{"compound": "non-crystalline HfO2 with 6.7 surface OH groups per square nanometer", "system": "reaction O-H* + Ge2H6 → O-GeH3* + GeH4, in-plane cell area 1.19 nm²", "method": "r²SCAN+rVV10", "remark": "not checked against measurements; one patch of a glass that a learned potential made", "reaction energy to the adsorbed products, relative to the separated reactants [eV]": -0.43, "reaction energy from the separated reactants to the separated products [eV]": 0.00, "E_des of the gaseous product [eV]": 0.43}